First-principles data

amorphous phase of In-Ga-Zn-O with 3:1:1 cation stoichiometry, O atom (bonded to 2 In and 1 Ga; 2.83 Å from the defect) at interstitial H (charge +1; as a hydroxyl; nearest metals In at 2.6 Å, In at 2.6 Å, In at 2.6 Å, Ga at 2.7 Å and In at 2.8 Å) by LAK on r²SCAN geometries (remark: such values missed their lab check; a learned potential made the glass; includes a lasting rearrangement of the glass) => ¹⁷O QCC (C_Q) 5.60 MHz
amorphous oxide of In and Zn in the atomic ratio 5:1, O atom (bonded to 3 In and 1 Zn at 2.06 to 2.23 Å), defect-free, quenched sample 6 by DFT-r2SCAN (remark: such values missed their lab check; a learned potential made the glass) => ¹⁷O QCC (C_Q) 2.50 MHz, asymmetry parameter of the nuclear quadrupole interaction 0.43
amorphous oxide of Ga and Zn in the atomic ratio 1:1, O atom (bonded to 1 Ga and 3 Zn; 3.16 Å from the defect) at interstitial H (charge +1; as a hydroxyl; nearest metals Zn at 2.5 Å, Ga at 2.5 Å, Ga at 2.5 Å, Ga at 2.6 Å and Zn at 2.8 Å) by DFT-r2SCAN (remark: such values missed their lab check; a learned potential made the glass; includes a lasting rearrangement of the glass; the sign means little, as η is near 1) => ¹⁷O QCC (C_Q) -3.34 MHz, asymmetry parameter of the nuclear quadrupole interaction 0.90
amorphous Ga-Zn oxide (Ga:Zn = 2:1), O atom (bonded to 2 Ga and 1 Zn; 3.15 Å from the defect) at interstitial H (charge -1; as H on metal; nearest metals Ga at 1.6 Å, Zn at 1.8 Å, Zn at 3.0 Å, Ga at 3.4 Å and Ga at 3.4 Å) by LAK on r²SCAN geometries (remark: such values missed their lab check; a learned potential made the glass; usually not the lowest form at this charge) => ¹⁷O QCC (C_Q) 3.65 MHz
amorphous oxide of In and Zn in the atomic ratio 1:1, O atom (bonded to 1 In and 3 Zn; 3.77 Å from the defect) at an O vacancy with one H 2.3 Å away (charge -1; as H on metal; the missing O was bonded to 1 In and 3 Zn; the metals nearest to the vacant site are In at 1.9 Å, Zn at 2.0 Å, Zn at 2.2 Å, Zn at 2.2 Å and In at 3.0 Å) by HSE06 on r²SCAN geometries (remark: such values missed their lab check; a learned potential made the glass; it may ionize in a larger cell; metals trap two of the electrons, and in HSE06 such forms are almost never as stable as charge +1) => ¹⁷O QCC (C_Q) 2.11 MHz
amorphous Ga-Zn oxide (Ga:Zn = 5:1), O atom (bonded to 2 Ga and 1 Zn; 3.68 Å from the defect) at interstitial H (charge -1; as a hydroxyl; nearest metals Zn at 2.3 Å, Ga at 2.3 Å, Ga at 2.4 Å, Ga at 2.7 Å and Ga at 3.0 Å) by DFT-r2SCAN (remark: such values missed their lab check; a learned potential made the glass; metals trap two of the electrons; includes a lasting rearrangement of the glass) => ¹⁷O QCC (C_Q) 6.03 MHz, asymmetry parameter of the nuclear quadrupole interaction 0.53
amorphous oxide of In and Ga in the atomic ratio 1:1, O atom (bonded to 1 In and 2 Ga; 2.93 Å from the defect) at interstitial H (charge -1; as a hydroxyl; nearest metals Ga at 2.4 Å, Ga at 2.6 Å, Ga at 2.6 Å, In at 2.7 Å and In at 3.4 Å) by LAK on r²SCAN geometries (remark: such values missed their lab check; a learned potential made the glass; metals trap two of the electrons, and in HSE06 such forms are almost never as stable as charge +1) => ¹⁷O QCC (C_Q) 4.04 MHz